| compound | space group | case | functional | remark | result |
|---|---|---|---|---|---|
| orthorhombic TiSi2 | Fddd | self-supporting film (orientation (001), thickness 0.64 nm), slab of 3 atomic planes plus an ordered array of 5.1 nitrogen adatoms per nm² on the upper face, indexed with a shortest and c longest | DFT (r2SCAN) | - | relaxed d_1,2 (top layer = 1) 2.199 angstrom; relaxed d_2,3 (top layer = 1) 2.112 angstrom |
| cubic Cu | Fm-3m | self-supporting film (orientation (111), thickness 3.92 nm), 19 monolayers | DFT (r2SCAN) | - | relaxed d_1,2 (top layer = 1) 2.048 angstrom; relaxed d_2,3 (top layer = 1) 2.058 angstrom; relaxed d_3,4 (top layer = 1) 2.065 angstrom |
| NiAl | Pm-3m | free-standing 3.04 nm thick (110) film, 15 atomic layers, with 8.6 N atoms/nm² adsorbed in an ordered layer on the top face | DFT (r2SCAN) | the adsorbed layer is unstable against desorbing as molecules | relaxed d_1,2 (top layer = 1) 2.111 angstrom; relaxed d_2,3 (top layer = 1) 2.033 angstrom; relaxed d_3,4 (top layer = 1) 2.023 angstrom |
| cubic CoSi2 | Fm-3m | self-supporting film (orientation (111), thickness 0.51 nm), 5-layer slab, Si-terminated on both sides, outermost Si–Si interlayer spacing 1.53 Å before relaxation | DFT (r2SCAN) | - | relaxed d_1,2 (top layer = 1) 1.359 angstrom; relaxed d_2,3 (top layer = 1) 0.922 angstrom; relaxed d_3,4 (top layer = 1) 0.922 angstrom |
| MoP | P-6m2 | free-standing 3.08 nm thick (10-10) film, 22 atomic layers, unlike faces with the top one P-terminated | DFT (r2SCAN) | - | relaxed d_1,2 (top layer = 1) 1.034 angstrom; relaxed d_2,3 (top layer = 1) 1.819 angstrom; relaxed d_3,4 (top layer = 1) 0.930 angstrom |
| NiSi | Pnma | free-standing 1.84 nm thick (010) film, 11 atomic layers, with 3.5 O atoms/nm² adsorbed in an ordered layer on the top face | DFT (r2SCAN) | - | relaxed d_1,2 (top layer = 1) 1.581 angstrom; relaxed d_2,3 (top layer = 1) 1.653 angstrom; relaxed d_3,4 (top layer = 1) 1.657 angstrom |
| tetragonal Al2Cu | I4/mcm | self-supporting film (orientation (100), thickness 0.8 nm), 8-layer slab, Al-terminated on both sides, outermost Al–Al interlayer spacing 1.09 Å before relaxation | DFT (r2SCAN) | - | relaxed d_1,2 (top layer = 1) 0.791 angstrom; relaxed d_2,3 (top layer = 1) 1.130 angstrom; relaxed d_3,4 (top layer = 1) 0.830 angstrom |
| Al3Sc | Pm-3m | free-standing 3.03 nm thick (110) film, 21 atomic layers, both faces Al-terminated | DFT (r2SCAN) | - | relaxed d_1,2 (top layer = 1) 1.288 angstrom; relaxed d_2,3 (top layer = 1) 1.516 angstrom; relaxed d_3,4 (top layer = 1) 1.453 angstrom |
| cubic W | Im-3m | self-supporting film (orientation (111), thickness 1.83 nm), 20 monolayers | DFT (r2SCAN) | - | relaxed d_1,2 (top layer = 1) 0.722 angstrom; relaxed d_2,3 (top layer = 1) 0.703 angstrom; relaxed d_3,4 (top layer = 1) 1.063 angstrom |
| orthorhombic IrSi | Pnma | self-supporting film (orientation (100), thickness 0.83 nm), 9-atomic-layer slab, Si-terminated on both sides, unrelaxed spacing of 1.00 Å to the subsurface Ir layer | DFT (r2SCAN) | - | relaxed d_1,2 (top layer = 1) 0.848 angstrom; relaxed d_2,3 (top layer = 1) 0.975 angstrom; relaxed d_3,4 (top layer = 1) 0.774 angstrom |
| cubic Ta | Im-3m | self-supporting film (orientation (110), thickness 0.94 nm), 4 monolayers | DFT (r2SCAN) | - | relaxed d_1,2 (top layer = 1) 2.227 angstrom; relaxed d_2,3 (top layer = 1) 2.340 angstrom; relaxed d_3,4 (top layer = 1) 2.227 angstrom |
| hexagonal Ru | P63/mmc | self-supporting film (orientation (0001), thickness 1.71 nm), 8 layers of atoms, upper face decorated with ordered nitrogen adatoms at an areal density of 7.9 nm⁻² | DFT (r2SCAN) | - | relaxed d_1,2 (top layer = 1) 2.131 angstrom; relaxed d_2,3 (top layer = 1) 2.162 angstrom; relaxed d_3,4 (top layer = 1) 2.122 angstrom |
| Al | Fm-3m | free-standing 0.69 nm thick (111) film, 3 atomic layers, with 7.3 Cl atoms/nm² adsorbed in an ordered layer on the top face | DFT (r2SCAN) | partly reconstructed from the ideal cut | relaxed d_1,2 (top layer = 1) 2.386 angstrom; relaxed d_2,3 (top layer = 1) 2.431 angstrom |
| Mo3Si | Pm-3n | free-standing 0.78 nm thick (110) film, 9 atomic layers, both faces Si-terminated | DFT (r2SCAN) | - | relaxed d_1,2 (top layer = 1) 0.557 angstrom; relaxed d_2,3 (top layer = 1) 0.921 angstrom; relaxed d_3,4 (top layer = 1) 0.882 angstrom |
| hexagonal WC | P-6m2 | self-supporting film (orientation (0001), thickness 0.71 nm), 5-atomic-layer slab with two W-terminated surfaces | DFT (r2SCAN) | - | relaxed d_1,2 (top layer = 1) 1.355 angstrom; relaxed d_2,3 (top layer = 1) 1.440 angstrom; relaxed d_3,4 (top layer = 1) 1.440 angstrom |
| Mo | Im-3m | free-standing 4.01 nm thick (110) film, 18 atomic layers | DFT (r2SCAN) | - | relaxed d_1,2 (top layer = 1) 2.125 angstrom; relaxed d_2,3 (top layer = 1) 2.245 angstrom; relaxed d_3,4 (top layer = 1) 2.234 angstrom |
| cubic NiSi2 | Fm-3m | self-supporting film (orientation (100), thickness 2.87 nm), 21-atomic-layer slab with two Si-terminated surfaces | DFT (r2SCAN) | - | relaxed d_1,2 (top layer = 1) 1.498 angstrom; relaxed d_2,3 (top layer = 1) 1.246 angstrom; relaxed d_3,4 (top layer = 1) 1.351 angstrom |
| NbSi2 | P6222 | free-standing 0.37 nm thick (10-10) film, 5 atomic layers, both faces Si-terminated and cut 0.66 Å above the next Si layer | DFT (r2SCAN) | - | relaxed d_1,2 (top layer = 1) 0.895 angstrom; relaxed d_2,3 (top layer = 1) 0.358 angstrom; relaxed d_3,4 (top layer = 1) 0.358 angstrom |
| cubic Rh | Fm-3m | self-supporting film (orientation (111), thickness 1.76 nm), 8 layers of atoms, upper face decorated with ordered fluorine adatoms at an areal density of 8 nm⁻² | DFT (r2SCAN) | - | relaxed d_1,2 (top layer = 1) 2.144 angstrom; relaxed d_2,3 (top layer = 1) 2.197 angstrom; relaxed d_3,4 (top layer = 1) 2.204 angstrom |
| hexagonal Co | P63/mmc | self-supporting film (orientation (10-10), thickness 0.64 nm), 6 atomic planes, both surfaces ending in Co 0.71 Å above the adjacent plane as cut | DFT-PBEsol | - | relaxed d_1,2 (top layer = 1) 0.607 angstrom; relaxed d_2,3 (top layer = 1) 1.446 angstrom; relaxed d_3,4 (top layer = 1) 0.689 angstrom |
| cubic Pt | Fm-3m | self-supporting film (orientation (111), thickness 4.98 nm), 22 monolayers | DFT-PBEsol | - | relaxed d_1,2 (top layer = 1) 2.279 angstrom; relaxed d_2,3 (top layer = 1) 2.252 angstrom; relaxed d_3,4 (top layer = 1) 2.254 angstrom |
| tetragonal NbP | I41md | self-supporting film (orientation (100), thickness 0.5 nm), 3 monolayers | DFT (r2SCAN) | magnetic here, unlike the bulk, perhaps spuriously | relaxed d_1,2 (top layer = 1) 1.610 angstrom; relaxed d_2,3 (top layer = 1) 1.610 angstrom |
| cubic Ir | Fm-3m | self-supporting film (orientation (110), thickness 1.77 nm), 13 monolayers | DFT (r2SCAN) | - | relaxed d_1,2 (top layer = 1) 1.170 angstrom; relaxed d_2,3 (top layer = 1) 1.443 angstrom; relaxed d_3,4 (top layer = 1) 1.351 angstrom |
| cubic Ag | Fm-3m | self-supporting film (orientation (111), thickness 1.42 nm), 6 monolayers | DFT (r2SCAN) | - | relaxed d_1,2 (top layer = 1) 2.355 angstrom; relaxed d_2,3 (top layer = 1) 2.353 angstrom; relaxed d_3,4 (top layer = 1) 2.350 angstrom |